1. elemental tantalum (Im-3m), interstitial Mn (Mn_{i}) diffusion: PBEsol on r2SCAN geometries (remark: not checked against measurements; a lower path may be missing) solution energy at the highest saddle (against bulk Mn) 3.36 eV
2. moly disilicide (I4/mmm), interstitial Ru (Ru_{i}) diffusion: r²SCAN (remark: not checked against measurements; may not be converged with the cell's size) solution energy at the highest saddle (against bulk Ru) 7.64 eV